Calculated properties

Task: estimate the r²SCAN result for La2Y3Ru2 (C2/m).
Answer: nearest neighbours (La–Ru) 2.70 Å and nearest neighbours (Y–Ru) 2.86 Å

Q: What does r²SCAN give for BaEuZn2O2Se2 (P3m1)?
A: The nearest neighbours (Zn–O) is 1.90 Å, the nearest neighbours (Eu–O) is 2.43 Å, the nearest neighbours (Ba–O) is 2.51 Å and the nearest neighbours (Zn–Se) is 2.51 Å.

Q: What does r2SCAN+rVV10 give for Ag7KBr12 (Im-3, No. 204)?
A: The nearest neighbours (Ag–Br) is 2.66 Å and the nearest neighbours (K–Br) is 3.67 Å.

Q: What does r2SCAN+rVV10 give for TlLiS (P4/nmm, No. 129)?
A: The nearest neighbours (Li–S) is 2.43 Å and the nearest neighbours (Tl–S) is 3.12 Å.

Q: What does r²SCAN give for Sn4Ni15Mn (P4/mmm, No. 123)?
A: The nearest neighbours (Mn–Ni) is 2.50 Å, the nearest neighbours (Ni–Ni) is 2.50 Å and the nearest neighbours (Ni–Sn) is 2.60 Å.

Task: estimate the r²SCAN result for NiTbGe2 (Cmcm, No. 63).
Answer: nearest neighbours (Ni–Ge) 2.28 Å and nearest neighbours (Tb–Ge) 3.11 Å

Task: estimate the r²SCAN result for IrRu5V2 (Amm2, No. 38).
Answer: nearest neighbours (V–Ru) 2.62 Å and nearest neighbours (V–Ir) 2.63 Å

Q: What does r²SCAN give for AgTeO4 (Cccm, No. 66)?
A: The nearest neighbours (Te–O) is 1.91 Å and the nearest neighbours (Ag–O) is 2.16 Å.

Task: estimate the r²SCAN result for Ca4Pd2Al3 (C2/m).
Answer: nearest neighbours (Pd–Al) 2.57 Å and nearest neighbours (Ca–Pd) 2.95 Å

Task: estimate the r²SCAN result for AlPdMg2 (P63/mmc, No. 194).
Answer: nearest neighbours (Pd–Al) 2.53 Å and nearest neighbours (Mg–Pd) 2.87 Å

Q: What does r²SCAN give for Nb3GeC (Cmcm)?
A: The nearest neighbours (Nb–C) is 2.16 Å and the nearest neighbours (Nb–Ge) is 2.63 Å.

Task: estimate the r²SCAN result for Ca5Te3O14 (Cmce, No. 64).
Answer: nearest neighbours (Te–O) 1.87 Å and nearest neighbours (Ca–O) 2.26 Å

Task: estimate the r²SCAN result for AuMgSc (P-62m, No. 189).
Answer: nearest neighbours (Mg–Au) 2.69 Å and nearest neighbours (Sc–Au) 2.95 Å

Task: estimate the r2SCAN+rVV10 result for AuCs3HF (P21/m, No. 11).
Answer: nearest neighbours (Cs–F) 2.83 Å, nearest neighbours (Cs–H) 3.18 Å and nearest neighbours (Cs–Au) 3.59 Å

Task: estimate the r²SCAN result for Ga6Fe6Ho (Immm, No. 71).
Answer: nearest neighbours (Fe–Fe) 2.49 Å, nearest neighbours (Fe–Ga) 2.53 Å and nearest neighbours (Ho–Ga) 2.84 Å

Q: What does r2SCAN+U give for Mg3V5O16B4 (P1, No. 1)?
A: The nearest neighbours (B–O) is 1.33 Å, the nearest neighbours (V–O) is 1.94 Å and the nearest neighbours (Mg–O) is 1.99 Å.